Calculated properties

With r²SCAN, we obtain for Rb2SnCl4 in C2/m a directionally averaged hole effective mass (harmonic mean) of 1.924 m₀.
With HSE06+D3, we obtain for C6H8O4 in P1 (+2.4% biaxial strain in the (010) plane) (remark: doubtful) a directionally averaged hole effective mass (harmonic mean) of 4.646 m₀.
Calculations on C10H24P2O4 in C2/m with r2SCAN+D3(BJ) yield a directionally averaged hole effective mass (harmonic mean) of 2.663 m₀.
With TM, we obtain for C8H6Te2 in P21/c (remark: doubtful) a directionally averaged hole effective mass (harmonic mean) of 1.421 m₀.
With r²SCAN, we obtain for BaPb2Te3 in P-3m1 a directionally averaged hole effective mass (harmonic mean) of 0.415 m₀.
Calculations on C5H12O4 in I-4 (at 6 GPa) with r2SCAN+D3(BJ) yield a directionally averaged hole effective mass (harmonic mean) of 1.958 m₀.
With PBEsol+D3(BJ), we obtain for BaHSeI in P63mc a directionally averaged hole effective mass (harmonic mean) of 1.825 m₀.
With r²SCAN, we obtain for Pb2YNbO6 in C2/m a directionally averaged hole effective mass (harmonic mean) of 0.806 m₀ and a median ħω of optical transitions of 6.275 eV.
Calculations on CsPbCO3H in P-6m2 with GLLB-SC yield a directionally averaged hole effective mass (harmonic mean) of 0.303 m₀.
With PBEsol, we obtain for KAuSe2O8 in P-1 (remark: doubtful) a directionally averaged hole effective mass (harmonic mean) of 4.246 m₀ and a median ħω of optical transitions of 6.980 eV.
With SCAN, we obtain for α-PbO2-type SnO2 in Pbcn (-4.5% biaxial strain in the (100) plane) a directionally averaged hole effective mass (harmonic mean) of 1.364 m₀, a median ħω of optical transitions of 9.999 eV, an energy relative to the unstrained structure of 38.92 meV/atom and an avg. in-plane stress (+ = tension) of -11.48 GPa.
Calculations on Ga2Al3BAs6 in Cm (+1.2% biaxial strain in the (010) plane) with EV93 yield a directionally averaged hole effective mass (harmonic mean) of 0.200 m₀.